First-principles data

1. SnF4(001), reaction Sn* + 4 F* + 2 Ga(NMe2)3(g) → Sn vacancy + SnF2(NMe2)2(g) + 2 GaF(NMe2)2(g) at a top Sn atom (originally bonded to 6 F), 1.65 nm² slab cell: r2SCAN+rVV10 (remark: this method missed its lab check on which materials etch) overall reaction energy, normalised to the number of atoms removed 3.94 eV
2. Cl at the position of one O atom in amorphous Al2O3 between Mo(110) electrodes, in the a-Al2O3 dielectric, 9.0 Å from the terminating plane of the electrode at interface 2, first shell of 3 Al, density per area 8.9×10¹³ cm⁻²: r2SCAN (remark: one site in one model; the defect moves or rebonds away from this site) q at EF of the electrode 1 e, number of electrons transferred from the defect to the electrode (Bader) 0.30, chlorine Bader charge -0.84 e, minimum bond length at the Cl atom (Cl–Al bond) 2.24 Å
3. the product complex of the gas-phase ligand exchange InCl3 + Al(CH3)3 → In(CH3)Cl2 + Al(CH3)2Cl, singlet: ωB97X-D3(BJ) ΔS(298 K, 1 bar) relative to separated reactants -165.0 J/(mol K), Cl···Al separation in the additional bonding contact between the reactants 2.30 Å, Cl-Al Mayer bond order (extra bond between the reactants) 0.66, net Hirshfeld charge on the first reactant moiety 0.02 e
4. the reaction ScCp2* + Al(CH3)2Cl2* → Sc(CH3)Cp2* + Al(CH3)Cl2* on Al/Sc-terminated Al3Sc(111): rev-vdW-DF2 (remark: this method puts whole depositions too far uphill) reaction energy with each species adsorbed separately -0.09 eV